DFT results

r²SCAN gives Y2Ag7Al3 (P2/m) (remark: metallic, and in good metals electrons carry most of the heat) a ratio of bulk modulus to shear modulus of 2.22, a P-wave velocity VP of 4.62 km s⁻¹, a shear-wave speed cs of 2.45 km s⁻¹, an average elastic wave velocity vm of 2.74 km s⁻¹, a ΘD of 305 K and a κ_min of 0.74 W/m-K.

r²SCAN predicts that rhombohedral SrNi3Zn6 (R3m) has a DOS at the Fermi level of 0.33 per eV per atom.